First-principles data

At the DFT-HSE06 level, ordered Zr$_{0.25}$Hf$_{0.5}$Ti$_{0.25}$O$_{2}$ [P$\bar{1}$] (remark: doubtful: it includes the strain energy of another functional's geometry) shows a mixing enthalpy with respect to C2/m ZrTi$_{3}$O$_{8}$ and C2/m ZrHf$_{3}$O$_{8}$ of 13.08 meV/atom.